When tetragonal WVSi4 (space group P4/mmm, no. 123) is calculated with PBEsol, the density of electronic states g(E) within roughly 0.2 eV on either side of the Fermi level is 0.311 states/eV per atom, the isotropic shear modulus μ (Hill approximation) is 175.9 GPa, the E_VRH is 412.0 GPa, the elastic constant C11 is 346.9 GPa, the elastic constant C12 is 155.3 GPa and the elastic constant C13 is 96.62 GPa.